First-principles data

crystal; functional; remark; adsorption Gibbs free energy ΔG_ads(T, p) at T = 200 °C and p = 10 Pa, harmonic approximation [eV]; adsorption Gibbs free energy ΔG_ads(T, p) at T = 300 °C and p = 10 Pa, harmonic approximation [eV]; adsorption Gibbs free energy ΔG_ads(T, p) at T = 400 °C and p = 10 Pa, harmonic approximation [eV]
CH4 on Cu(111); rev-vdW-DF2; this method missed its lab check on binding energies; 0.68; 0.83; 0.98